{"formula": "NbVN2", "sg": "#187", "case": "(11-20) biaxial strain, ε_∥ = +3%, ε_⊥ = 0", "xc": "PBEsol", "remark": "doubtful: it includes the strain energy of another functional's geometry", "energy difference ΔE with respect to the unstrained lattice [meV per atom]": 61.14}
{"formula": "alpha-quartz SiO2", "sg": "P3121", "case": "+1% biaxial strain in the (0001) plane", "xc": "BKS (force field)", "energy difference ΔE with respect to the unstrained lattice [meV per atom]": 0.729, "average in-plane stress (tensile positive) [GPa]": 0.908}
{"formula": "Ge3Si13", "sg": "#6", "case": "under biaxial strain of +1.5% in the (001) plane", "xc": "PET-OMat-S (machine-learned potential)", "energy difference ΔE with respect to the unstrained lattice [meV per atom]": 5.678, "average in-plane stress (tensile positive) [GPa]": 2.805}
{"formula": "CoNi2Cu", "sg": "R3m", "case": "-2.4% uniaxial strain along [11-20]", "xc": "EAM (force field)", "energy difference ΔE with respect to the unstrained lattice [meV per atom]": 4.635, "uniaxial stress (tension positive) [GPa]": -5.770}
{"formula": "NiPtSi2", "sg": "#4", "case": "under biaxial strain of +2% in the (001) plane", "xc": "CHGNet 0.3.0 (machine-learned potential)", "energy difference ΔE with respect to the unstrained lattice [meV per atom]": 2.635, "average in-plane stress (tensile positive) [GPa]": 1.275}
{"formula": "Ge4SSe7", "sg": "#5", "case": "(010) biaxial strain, ε_∥ = +1.5%, ε_⊥ = 0", "xc": "PBE", "energy difference ΔE with respect to the unstrained lattice [meV per atom]": 1.798, "average in-plane stress (tensile positive) [GPa]": 0.636}
{"formula": "WNbTa2O8", "sg": "#44", "case": "under biaxial strain of -0.8% in the (001) plane", "xc": "PET-MAD-S 1.6 (machine-learned potential)", "energy difference ΔE with respect to the unstrained lattice [meV per atom]": 1.886, "average in-plane stress (tensile positive) [GPa]": -3.276}
{"formula": "Mg3ZnS4", "sg": "C2/m", "case": "-1.2% biaxial strain in the (010) plane", "xc": "PET-OMat-S (machine-learned potential)", "energy difference ΔE with respect to the unstrained lattice [meV per atom]": 2.620, "average in-plane stress (tensile positive) [GPa]": -1.987}